Lu2Y2GaN5 in R-3m, #166 by DFT-PBEsol (remark: doubtful: the gap is so narrow that the bands may be inverted) -> hole mass (harmonic mean over directions) 0.460 m_e
TiNi3Al2 in P4/mmm by DFT-PBEsol (remark: without LO-TO splitting) -> highest zone-center phonon 338 cm-1
Ti2GaGe3 in Amm2, #38, +2.4% biaxial strain parallel to (001) by PBEsol+DMFT -> largest lasting moment of a d shell in the paramagnet 0.101 μB, largest instantaneous moment of a d shell 1.641 μB, mass enhancement of the quasiparticles 1.137
NbAgCo4 in F-43m, #216 by optPBE-vdW -> lowest optical phonon at the zone centre (negative if imaginary) 124.3 cm⁻¹